Task: estimate the rev-vdW-DF2 result for the reaction Ru(MeCp)2* + H* → Ru(MeCp)* + MeCpH* on Ru(0001) (MeCpH: 1-methylcyclopentadiene) (remark: this method missed its lab check; the path may rise further; only an estimate, as no saddle converged).
Answer: activation energy relative to the separately adsorbed reactants 1.42 eV

Q: What does r2SCAN+rVV10 give for a free-standing (100) film of 6 cation layers cut from anatase (I41/amd) TiO2 (bare) (remark: not checked against measurements)?
A: The average bond length of 2-fold coordinated surface O is 1.83 Å, the mean Bader charge of 2-coordinate oxygen at the surface is -1.03 e, the average bond length of 3-fold coordinated surface O is 1.99 Å and the mean Bader charge of 3-coordinate oxygen at the surface is -1.25 e.

Task: estimate the r2SCAN result for an O atom (bonded to 1 In, 1 Ga and 2 Zn; 3.23 Å from the defect) at an O vacancy holding two H (charge +2; as one H on metal and a hydroxyl; the missing O was bonded to 1 In, 1 Ga and 2 Zn; nearest metals Ga at 1.8 Å, Zn at 2.1 Å, In at 2.3 Å, Zn at 2.5 Å and Zn at 3.3 Å) in a-InGaZnO4 (cooling rate 270 K/ps) (remark: not checked against measurements; a learned potential made the glass; without the cell's charged background, about 0.2 eV higher per unit of positive charge; with the core hole its sign may differ).
Answer: initial-state O 1s core-level binding energy shift relative to the O average in the defect-free film 0.06 eV and defect-induced initial-state shift in the O 1s binding energy of the same atom 0.18 eV

Q: What does r2SCAN+rVV10 give for MoCl5 adsorbed on a full inhibitor layer of dichlorodimethylsilane (bound by SiMe2Cl2 + H* → SiC2H6Cl* + HCl; 2.8 per nm²), less one molecule per cell, on amorphous SiO2 surface bearing 4.1 OH groups per nm² (1.45 nm² cell) (remark: one patch of a glass that a learned potential made; the slab has a lower form)?
A: The nearest-neighbor distance from the molecule's Cl to surface Si is 3.50 Å, the elevation of the precursor's Mo above the highest non-hydrogen atom of the undisturbed layer is 0.2 Å and the net Bader charge of the adsorbed molecule is 0.00 e.

Q: What does PBEsol give for the band of the scissor of SiH2 bonded to two Si (2 modes per cell) at the reacting site before the step H* + H* → H2(g) (with both atoms from the first of two neighbouring top atoms that aren't dimerised (SiH-H and SiH-H); each site atom also has an outer H) on Si(001)-(2×1):H surface (2.4 nm² cell)?
A: The intensity-weighted band centre (harmonic) is 852 cm^-1.

Task: estimate the r2SCAN+rVV10//rev-vdW-DF2 result for the dissociation of adsorbed OH into adsorbed H and O on Ni/Si-terminated NiSi(111) (remark: the same calculation in rev-vdW-DF2 missed its lab check).
Answer: forward barrier Ea,fwd, referenced to the adsorbed reactant 1.00 eV

Task: estimate the r2SCAN result for an O atom (bonded to 2 Ga and 2 Zn; 2.47 Å from the defect) at interstitial H (charge +1; as a hydroxyl; nearest metals Ga at 2.3 Å, Zn at 2.5 Å, In at 2.5 Å, Ga at 2.6 Å and Zn at 2.9 Å) in a-In–Ga–Zn–O with cation ratio In:Ga:Zn = 2:1:2 (remark: not checked against measurements; a learned potential made the glass; without the cell's charged background, about 0.2 eV higher per unit of positive charge; with the core hole its sign may differ).
Answer: initial-state O 1s core-level binding energy shift relative to the O average in the defect-free film 0.17 eV and defect-induced initial-state shift in the O 1s binding energy of the same atom 0.01 eV

Task: estimate the r2SCAN+rVV10//rev-vdW-DF2 result for the reaction Ti(HN(CH3)2)N* → TiN* + HN(CH3)2* on N/Ti-terminated TiN(100) (remark: the same calculation in rev-vdW-DF2 missed its lab check).
Answer: forward barrier Ea,fwd, referenced to the adsorbed reactant 0.66 eV

Task: estimate the DD-PBE0 on r2SCAN geometries result for an added copper atom in amorphous SiO2 of low density (charge +1, Fermi level at mid-gap, mean over cells' lowest sites) (remark: not checked against measurements; the glass is a bond-switching model).
Answer: E_sol (ref. free Cu atom) -2.15 eV

Q: What does r2SCAN+rVV10//rev-vdW-DF2 give for incoming Cl atom adsorbed on Ir(111) with 5.8 O per nm² already on the surface (1.03 nm² cell) (remark: the same calculation in rev-vdW-DF2 missed its lab check on clean surfaces)?
A: The adsorbate binding energy (negative = attractive) is -3.06 eV and the adsorption energy difference from the bare surface (positive if weaker) is 0.34 eV.

Q: What does r2SCAN molecular dynamics give for the recoil ejection of CuCl from the surface of initially clean Cu(110) with 1.4 Cl atoms added per nm² (kick along the outward normal to the group CuCl as a whole with ligands that it shared with its neighbours, which has 7 Cu-Cu and 1 Cl-Cu bonds to the surface and whose Cu lies 1.83 Å below the highest atom, 0.72 nm² cell at 0 K, one trajectory after a recoil of 4.452 eV)?
A: The change in CuCl height from 0 to 273.79 fs is 3.51 Å.

Task: estimate the PBEsol ΔSCF on r2SCAN+rVV10 geometries result for a C atom (in C3H9HfO3; bonded to 3 H and O; one of 3 alike) of the adsorbed product of the step O-H* + Hf(OMe)4 → O-Hf(OMe)3* + MeOH on hydroxylated α-Al2O3(0001) (15.3 bridging OH/nm²) (coverage 0.73 per nm²) (remark: its lab check passed, but had no case like this; the product may have lower forms).
Answer: C 1s core-electron binding energy (CEBE) from the adsorbate-free substrate's vacuum level on a scale anchored to one measured line 290.33 eV

Task: estimate the HSE06 result for a silicon vacancy close to the Si(110)/SiO2 interface (6.7 Å into the Si from interface 1, at a site bonded to 4 Si) (remark: one site in one model).
Answer: total spin magnetization in charge state +1 1 Bohr magnetons, d_min(Si–Si) across the vacancy, q = +1 2.86 Å and largest Hirshfeld-projected spin on any one atom, an Si atom, charge state +1 0.43 Bohr magnetons

Q: What does rev-vdW-DF2//r2SCAN+rVV10 give for AlCl3 on amorphous Si2N2O with 1.7 NH2/nm², 3.4 OH/nm² and 3.4 NH/nm² (coverage 0.85 per nm², intact) (remark: not checked against measurements; one small patch, and a learned potential made the glass; counts from the monomer, though the vapour can be largely dimers; the surface is metastable, as it has a lower form; a bond of the surface opens)?
A: The electronic adsorption energy ΔE_ads, exothermic negative is -2.13 eV.

Q: What does r2SCAN+rVV10//rev-vdW-DF2 give for CH2CN* → CH2* + CN* on Si-terminated NiSi2(111) (remark: not checked against measurements)?
A: The ΔE_rxn (species adsorbed separately) is 0.68 eV.

Q: What does r2SCAN + defect scattering theory give for Pd2Si (P-62m) (remark: not checked against measurements; this defect holds the excess only above a site fraction of about 3e-04 at 400 °C; the crystal distorts easily, so it may depend on the cell; may not be converged with the cell's size; a host atom left its site as it relaxed; may depend on the cell's size)?
A: The residual resistivity per at.% of excess Pd, dilute limit, Pd antisites on the 2c Si site is 54.6 uOhm cm.

Q: What does r2SCAN-D4//ωB97X-D3(BJ) give for gaseous Cu(acac)(NH3) (name: (acetylacetonato)(ammine)copper) (remark: not checked against measurements; the ion is at best metastable)?
A: The negative-ion vertical detachment energy (ion made up of loosely held fragments) is 1.33 eV.

Q: What does r2SCAN+SOC give for SrAg4Sb2 (R-3m) (r2SCAN structure)?
A: The ρ₀λ product along a (constant mean free path approximation) is 64.0 ×10⁻¹⁶ Ω m², the ρ₀λ product along c (constant mean free path approximation) is 76.0 ×10⁻¹⁶ Ω m² and the ρ×λ figure of merit (constant mean free path, from the isotropic average of the conductivity tensor) is 67.6 ×10⁻¹⁶ Ω m².

Task: estimate the LAK on r2SCAN geometries result for an O atom (bonded to 3 In and 1 Ga; 3.61 Å from the defect) at interstitial H (charge -1; as H on metal; nearest metals Ga at 1.6 Å, In at 1.8 Å, Ga at 3.3 Å, In at 3.3 Å and In at 3.5 Å) in amorphous In-Ga oxide (In:Ga = 1:1) (remark: such values missed their lab check; a learned potential made the glass; usually not the lowest form at this charge; includes a lasting rearrangement of the glass).
Answer: ¹⁷O quadrupolar coupling constant C_Q 3.21 MHz

Task: estimate the PBE0-D3(BJ)//ωB97X-D3(BJ) result for the gas-phase ion-pair formation e⁻ + MoCpH2 → MoH2⁺ (rearranged) + Cp⁻ + e⁻ (remark: not checked against measurements).
Answer: thermodynamic threshold (T = 0 K) 8.74 eV

Task: estimate the ωB97M-V//ωB97X-D3(BJ) result for the gas-phase ion-pair formation e⁻ + n-C4H10 → nPr⁺ (rearranged) + CH3⁻ + e⁻ (parent molecule: butane) (remark: not checked against measurements).
Answer: thermodynamic threshold (T = 0 K) 10.81 eV

Q: What does rev-vdW-DF2 give for the reaction Al(CH3CH(CH2)CH3)3* → Al(CH3CH(CH2)CH3)2* + CH3CH(CH2)CH3* on Al-terminated Al3Ti(110) (remark: this method puts whole depositions too far uphill)?
A: The ΔE_rxn (species adsorbed separately) is -0.36 eV.

Task: estimate the RPBE ΔSCF on r2SCAN+rVV10 geometries result for a C atom (bonded to 2 H, C and Ru; one of 2 alike) of intact adsorbed tricarbonyl(2,3-dimethylbutadiene)ruthenium on bare RuAl(110) (coverage 1.00 per nm²) (remark: its lab check passed, but had no case like this; at best metastable, as a reacted form is lower).
Answer: C 1s XPS peak position on a Fermi-referenced binding-energy scale calibrated with one measured line 283.73 eV

Q: What does scalar-relativistic PBE0 give for a free pair of neutral silver and hafnium atoms (lowest electronic state found, head-on collision, by centre-of-mass energy) (remark: not checked against measurements)?
A: The r_min(E = 300 eV) is 0.952 Å, the r_min(E = 1000 eV) is 0.722 Å and the r_min(E = 3000 eV) is 0.532 Å.